{"compound": "adsorbate-free monoclinic ZrO2(-111) surface", "system": "ordered monolayer of the thiol C11H24OS (R-SH → RS* + H*, R = 11-hydroxyundecyl, H* on a surface anion), 2.25 molecules per nm², 1 per cell", "method": "BEEF-vdW on rev-vdW-DF2 geometries", "remark": "this kind of calculation missed its lab check; such changes were mostly too negative", "work function shift ΔΦ on coating (vacuum-level step, excluding band bending) [eV]": -1.18}
{"compound": "Pca2₁ ZrO2 with 12.5% Ti on the cation sites", "system": "clamped to the polar phase's (001) plane at +2% biaxial strain, in its own lowest orientation, one quasi-random Zr28Ti4O64 cell", "method": "r²SCAN+rVV10", "V/N_cation [Å³]": 34.20, "σin-plane, mean (+ tensile, − compressive) [GPa]": 3.7}